First-principles data

Task: estimate the r2SCAN result for Si: the Si(001) surface with 2 Cl and 2 H added, structure abbc45.
Answer: E − E$_{start}$ -1.99 eV